monoclinic ordered Hf₀.₅Zr₀.₅N (C2/m), point defect C_{N} (next to 2 Hf and 4 Zr), 6.25% C; r2SCAN; mean density of states in a window of roughly ±0.4 eV centred on EF 0.300 states/eV per atom